First-principles data

pentatitanium trisilicide (P6₃/mcm, hexagonal), Be impurity, element-rich limits at μi = μi(pure element) or where a vacancy formation energy reaches zero, other compounds neglected by r²SCAN (remark: this method missed its lab check; this route is in doubt) => equilibrium activation energy Q for diffusion via Ti vacancies in the Ti-rich limit, measured from its lowest-energy site 7.36 eV, Si-rich equilibrium activation enthalpy of diffusion via V_Ti, with its most stable site as the zero of energy 3.99 eV
titanium monosilicide (Pnma, orthorhombic), Re impurity, element-rich limits at μi = μi(pure element) or where a vacancy formation energy reaches zero, other compounds neglected by r²SCAN (remark: this method missed its lab check) => equilibrium activation energy Q for diffusion via Ti vacancies in the Ti-rich limit, measured from its lowest-energy site 7.52 eV, Si-rich equilibrium activation enthalpy of diffusion via V_Ti, with its most stable site as the zero of energy 4.91 eV
TiC (Fm-3m), dissolved Sb, rich limits set by the pure elements or spontaneous vacancies, ignoring other compounds by RPBE on r2SCAN geometries (remark: the same calculation in r2SCAN missed its lab check; this route is in doubt) => equilibrium activation energy Q for diffusion via Ti vacancies in the Ti-rich limit, measured from its lowest-energy site 7.36 eV, C-rich equilibrium activation enthalpy of diffusion via V_Ti, with its most stable site as the zero of energy 6.86 eV